Computed values

DD-RSH-CAM predicts that an interstitial Ti atom (Ti_i) in rutile GeO2 (space group #136) (remark: a lower state may be missing; this method missed its lab check on levels) has a zero-phonon energy for hole capture at a centre of charge +3 of 3.13 eV, a relaxation energy for hole capture in charge state +3 of 1.71 eV, an average vibrational quantum for hole capture by a center of charge +3 of 66 meV, a classical energy barrier for hole capture by multiphonon emission at charge +3 of 0.30 eV, a luminescence peak if a centre of charge +3 captures a hole radiatively of 1.43 eV and a full width at half maximum of the emission band at 300 K for hole capture at charge +3 of 0.85 eV. r²SCAN+rVV10 gives a single Co adatom on the Al(111) surface alloy with 25 at.% Ag in the outermost layer (remark: this method missed its lab check on metal adatoms; a lower site may have been missed; functionals disagree on its spin; the added element's arrangement is assumed; one such structure, met by chance) an adsorption energy from the free atom, once it has entered or rearranged the surface of -4.499 eV. HSE06 predicts that a Re atom occupying a Zn lattice site (Re_Zn) in MgZnO2 (space group #26) (an ordered alloy, with the pure elements as reservoirs) (remark: a hybrid suits this metal reservoir poorly; not checked against measurements) has a formation energy with the Fermi level at midgap of 2.47 eV, a most stable charge state with the Fermi level at midgap of 3 e, a formation energy in the +4 charge state with the Fermi level at the valence band maximum of -3.40 eV, a formation energy in the +3 charge state with the Fermi level at the valence band maximum of -3.33 eV, a formation energy in the +2 charge state with the Fermi level at the valence band maximum of -1.19 eV and a formation energy in the +1 charge state with the Fermi level at the valence band maximum of 2.04 eV. r2SCAN gives a Li atom occupying a Mo lattice site (Li_Mo) in Mo2C (space group #60) (remark: not checked against measurements) a solution energy of Li relative to bulk Li and bulk Mo of 0.60 eV. RPBE + a Boltzmann size-effect model gives LiRh3 (space group #44) (averaged over orientations, single crystal with fully diffuse surfaces) (remark: not checked against measurements; its bulk resistivity comes from a calculation that missed its lab check) a resistivity of a 5 nm wide square wire at 295 K of 30.2 uOhm cm, a resistivity of a 10 nm wide square wire at 295 K of 22.2 uOhm cm, a resistivity of a 20 nm wide square wire at 295 K of 18.3 uOhm cm and a resistivity of a 50 nm wide square wire at 295 K of 16.1 uOhm cm. rev-vdW-DF2 predicts that SiHCl3 adsorbed on Si-terminated NbSi2(10-12) precovered with 5.2 I per nm² (1.53 nm² cell) (remark: the surface itself rearranges) has an adsorbate net charge from Bader charge analysis of -0.05 e, a ΔΦ (after minus before adsorption) of 0.08 eV and a highest harmonic vibrational frequency of the adsorbate of 2213 cm-1. r2SCAN gives N at the Σ9 (114)[1-10] symmetric tilt grain boundary in fcc Cu (interstitial, 3.69 solute atoms per nm²) (remark: a lower structure may exist) a shortest N–Cu interatomic distance of 1.98 angstrom, a net atomic charge of the N solute from Bader analysis of -1.12 e and an expansion normal to the boundary relative to the clean boundary of 0.29 angstrom. r2SCAN gives Cr_i migration in TiSi (space group #62) (axes b < c < a) a q_Bader(Cr) at the transition state of -0.22 e, a μ(Cr) at the transition state of 0.54 μB, a relaxation volume ΔV_rel at the transition state of 17.4 Å3, a shortest Cr-Ti interatomic distance at the saddle point of 1.84 angstrom and a shortest Cr-Si interatomic distance at the saddle point of 2.18 angstrom. HSE06 on r²SCAN geometries gives an O atom (bonded to 2 Ga and 1 Zn; 3.06 Å from the defect) at an O vacancy (charge 0; the missing O was bonded to 2 Ga and 1 Zn; nearest metals Ga at 1.5 Å, Ga at 1.6 Å, Zn at 3.3 Å, Ga at 3.3 Å and Ga at 3.5 Å) in non-crystalline Ga-Zn oxide of metal composition Ga:Zn = 2:1 (remark: such values missed their lab check; a learned potential made the glass) a ¹⁷O quadrupole coupling constant (C_Q) of 3.71 MHz. r²SCAN+rVV10 predicts that tetragonal (P42/nmc) HfO2 with S on 3.12% of the anion sites (stress-free, Hf32O62S2 cell) (remark: this method missed its lab check; the tetragonal cell is distorted, and is tetragonal only on average) has a relative energy with respect to the ferroelectric Pca2_1 phase of 60.3 meV per formula unit. PBEsol + non-self-consistent spin-orbit coupling on rescaled r²SCAN geometries predicts that an unsupported nanowire of diameter 0.44 nm with its axis along [100], made of HfN (space group #225) (6 atoms per repeat, as Hf3N3, 300 K, current along the wire) (remark: not checked against measurements; run without spin, though it may be magnetic) has a G_ball of 1.37 G₀, a ballistic conductance per unit area of 0.704 ×10¹⁵ S/m², a ballistic conductance per unit area normalised by its bulk value of 0.671 and a conductivity relative to bulk at the same constant relaxation time of 0.335. r²SCAN+rVV10 predicts that the band of the bend of OH bonded to three Ti (2 modes per cell) at the reacting site before the step O-H* + SiMe3(NMe2) → O-SiMe3* + HNMe2 on TiN(111) with a full next-N-site layer of O, one in three of them bearing H (0.9 nm² cell) (remark: not checked against measurements; an idealized termination) has an out-of-plane IR intensity per cell of 0.0 km/mol. r²SCAN ΔSCF gives a S–vacancy defect pair (S_O–V_Ga) in monoclinic Ga2O3 (charge -3, on the Ga site with 4 O at 1.84 to 1.87 Å, the Ga site with 4 O at 1.84 to 1.87 Å, the Ga site with 4 O at 1.84 to 1.87 Å and the O site with 3 Ga at 1.84 to 1.94 Å, atom: S with 2 Ga at 2.23 Å and 1 O at 2.88 Å, part of the defect) (remark: such values missed their lab check, which had only other elements) a S 2p BE shift referenced to the sulfur-on-oxygen defect with charge 0 of -2.00 eV, an initial-state S 2p binding-energy shift with respect to the S_O defect with charge 0 of -1.90 eV and a core-hole screening contribution to the S 2p binding-energy shift with respect to substitutional S_O with charge 0 of -0.10 eV. DD-PBE0 on HSE06 geometries predicts that a Cl–N defect pair (Cl_O–N_O) in m-ZrO2 (charge +3, spin 1/2, on the O site with 3 Zr at a mean 2.09 Å and the O site with 3 Zr at a mean 2.09 Å, about C1 symmetry, nucleus: Zr with 6 O at 2.07 to 2.34 Å and 1 N at 2.26 Å, 2.26 Å from the atom with the most spin) (remark: the isotropic part is numerically unsure by about 3 MHz; the isotropic part lacks core polarization) has an a_iso(⁹¹Zr) of 6.38 MHz. HSE06 on r²SCAN geometries gives an O atom (bonded to 1 In and 3 Zn; 3.10 Å from the defect) at an O vacancy holding two H (charge +2; as one H on metal and a hydroxyl; the missing O was bonded to 4 Zn; nearest metals Zn at 1.8 Å, Zn at 2.1 Å, Zn at 2.7 Å, Zn at 2.9 Å and Ga at 3.5 Å) in amorphous 1:3:6 indium-gallium-zinc oxide (remark: such values missed their lab check; a learned potential made the glass) a ¹⁷O quadrupole coupling constant (C_Q) of -1.83 MHz. r²SCAN+rVV10 gives a free-standing (111) film of 6 cation layers cut from polar orthorhombic (Pca21) ZrO2 (polar axis c, with 1 × (OH⁻ added on the positive face and H⁺ added on the negative face), doped with 2 Gd for Zr and 1 O vacancy per 46 Å² cell, dopants in the outermost cation layer at the polarization's negative face) (remark: not checked against measurements; includes a lasting rearrangement of the host; sensitive to the arrangement of H; the k-mesh can miss a band edge; 4f levels left out) an ionization potential E_vac − E_VBM at the positively polarized surface of 6.53 eV, an ionisation potential at the negatively polarised face of 5.36 eV, an E_ea (positively polarised face) of 2.51 eV, an electron affinity of the negative polar surface of 1.33 eV and a calculated band gap (counting any surface states) of 4.02 eV. HSE06 on r²SCAN geometries gives an O atom (bonded to 1 In and 2 Ga; 2.76 Å from the defect) at an O vacancy (charge 0; the missing O was bonded to 3 Ga; nearest metals Ga at 1.4 Å, Ga at 1.7 Å, Ga at 2.4 Å, Ga at 3.5 Å and In at 3.6 Å) in amorphous In-Ga-Zn oxide (In:Ga:Zn = 1:4:1) (remark: such values missed their lab check; a learned potential made the glass) a ¹⁷O quadrupole coupling constant (C_Q) of 3.73 MHz. ωB97M-V/SMD//B3LYP-D4 predicts that the transition state in the aqueous cleavage of the Zn-O bond of Zn(OH)(H2O)2-OSn(OH)3 (a cluster model of an oxide of In, Ga, Zn or Sn, such as IGZO or ITO) by OH⁻ (3 further explicit waters, etchant at 1 mol/L, hydrolysis; at this point: Zn-O forms and Zn-O breaks) has a Wiberg bond order between the central Zn and the leaving O of 0.04, an IAO partial charge of the central Zn of 1.55 e, a leaving O atom charge (IAO) of -0.93 e and a Wiberg bond index of the forming Zn–O bond of 0.10. rev-vdW-DF2 predicts that CH3N adsorbed on the Al-terminated Ni2Al3(10-11) surface has an adsorbate net charge from Bader charge analysis of -1.68 e, a ΔWF on adsorption, 1.21 nm² per adsorbate of -0.18 eV and a highest harmonic vibrational frequency of the adsorbate of 2956 cm-1. PBE0-D3(BJ)//ωB97X-D3(BJ) gives the gas-phase protolysis BBr2Cl + HCl → BBrCl2 + HBr (remark: the same calculation in ωB97M-V missed its lab check on activation energies) an enthalpy of the singlet transition state relative to the separated reactants at 298 K of 65.5 kJ/mol. binary-encounter-Bethe (BEB) theory on G0W0 levels//ωB97X-D3(BJ) predicts that gaseous ZnBr2 (name: zinc dibromide) (remark: not checked against measurements) has a total ionization cross section at an incident electron energy of 100 eV of 10.6 Å², a total ionization cross section at an incident electron energy of 200 eV of 8.39 Å², a total ionization cross section at an incident electron energy of 500 eV of 5.09 Å² and a total ionization cross section at an incident electron energy of 1000 eV of 3.18 Å². ωB97M-V/SMD//B3LYP-D4 gives the second transition state in the aqueous cleavage of the Si-N bond of SiCl(OH)2-NHSiH3 (a cluster model of nitride with leftover Cl) by HF2⁻ (3 further explicit waters, etchant at 1 mol/L, associative path; at this point: Si-N breaks) a Wiberg bond order between the central Si and the leaving N of 0.22, an IAO partial charge of the central Si of 1.79 e and a leaving N atom charge (IAO) of -0.97 e. HSE06 on r²SCAN+rVV10 geometries gives Pca2₁ HfO2 with Mg on 6.25% and Mo on 6.25% of the cation sites (stress-free, one quasi-random Hf28Mg2Mo2O64 cell, uniform polarization reversal with oxygen crossing the cation planes, through Pbcm) (remark: not checked against measurements) a polarization switching barrier of 170.1 meV per formula unit. harmonic transition-state theory on RPBE//rev-vdW-DF2 gives the reaction Rh(EtCp)(chd)* + H* → Rh(chd)* + EtCpH* on Rh(111) precovered with 10.2 H per nm² (1.57 nm² cell, EtCpH: 1-ethylcyclopentadiene, chd: 1,3-cyclohexadiene) (remark: the path may rise further; only an estimate, as no saddle converged; may be too fast, as any rise to the separated fragments isn't counted) a log10 k_fwd (s⁻¹ per site, unit coverages) at 200 °C of 0.2, a log10 k_fwd (s⁻¹ per site, unit coverages) at 300 °C of 2.4 and a log10 k_fwd (s⁻¹ per site, unit coverages) at 400 °C of 3.9. r2SCAN predicts that Pt_Ru substitutional defect in amorphous Ru50Zr50 (mean over sites) (remark: not checked against measurements; a learned potential made the glass; sites were chosen for an easy hop of the host's atom) has an attractive interaction energy with a neighbouring Ru vacancy (negative if repulsive) of 0.05 eV and a hopping barrier to a neighbouring vacant Ru site of 1.00 eV. r²SCAN-D4//ωB97X-D3(BJ) gives the post-reaction complex for the gas-phase ligand metathesis Sn(CH3)2Cl2 + Al(CH3)3 → Sn(CH3)3Cl + Al(CH3)2Cl (singlet) (remark: not checked against measurements) a ΔH(298 K) relative to separated reactants of -127.0 kJ/mol. LAK + Landauer transport gives substitutional Ru (Si site) at the (011) twin boundary of NiSi in the MnP structure (1.51 solute atoms per nm²) (remark: the same calculation in r2SCAN missed its lab check on pure metals' clean boundaries; may not be converged) a solute-induced increase in specific grain boundary resistance of 0.7 fΩ m², a resistance-area product of 2.58 fΩ m², a 1 − T̄ (T̄ = mean electron transmission probability) of 59.1 % and a Landauer G/A of 0.2287 ×10¹⁵ S/m². HSE06-D3//r²SCAN+rVV10 gives C2H4 on a Ge(100)-(2×1) slab whose dimer atoms each carry one H (coverage 0.78 per nm², intact) (remark: not checked against measurements; at best metastable, as a reacted form is lower in r2SCAN+rVV10) a binding energy to the surface (negative if bound) of -0.23 eV. optB86b-vdW predicts that a bilayer of α-In2Se3-type Al2Se3 (fourfold side down) on α-In2Se3-type Al2Se3 (fourfold side up) in AcBbA BaAcB stacking (sites lettered from the bottom, anions in capitals) (remark: not checked against measurements) has an energy of the valence band top measured from the vacuum level above of -6.593 eV and an E_CBM − E_vac (top side) of -5.075 eV. PBEsol ΔSCF on HSE06 geometries gives an O atom (bonded to 3 Al at 1.75 to 2.02 Å; 2.8 Å from the defect's centre; 3.1 Å into the amorphous Al2O3 from the interface) at an O vacancy (charge 0; 2.0 Å into the amorphous Al2O3 from the interface) in a stack of non-crystalline Al2O3 layer over a non-crystalline InGaZnO4 underlayer (remark: atoms' shifts narrowly missed their lab check; one small model of the interface; includes a wider rearrangement of the stack; not converged with the cell's size) an O 1s XPS peak shift toward higher binding energy from the average position inside the amorphous Al2O3 before the defect is introduced of 0.04 eV and an initial-state contribution to the O 1s core-level shift relative to the mean line position inside defect-free amorphous Al2O3 of 0.27 eV. r2SCAN gives an O vacancy decorated with 2 H atoms in the interfacial region of Si4O5N2 on Si(001) (1.5 Å into the amorphous Si4O5N2 from interface 1) (remark: one site in one model; shallow levels aren't counted) a single stable charge state over the full range of E_F in the Si gap of 0.00 e. ωB97M-V/SMD//B3LYP-D4 gives the aqueous cleavage of the Al-P bond of AlCl2(H2O)-PH2 (a cluster model of AlP) by water (3 further explicit waters, in pure water, hydrolysis) (remark: this method missed its lab check; the change with temperature is unreliable; the metal has fewer neighbors than in many solids, so may react far more easily than its film; the metal may hold too few waters; ωB97M-V's barriers on metals are below measured ones) a Gibbs free energy barrier at 80 °C (largest rise from the reactants or any preceding minimum) of 40.7 kJ/mol, a lg(k/s⁻¹) per bond from Eyring theory in pure H2O at 80 °C of 6.9, a Gibbs free energy barrier at 160 °C (largest rise from the reactants or any preceding minimum) of 54.7 kJ/mol and a lg(k/s⁻¹) per bond from Eyring theory in pure H2O at 160 °C of 6.4.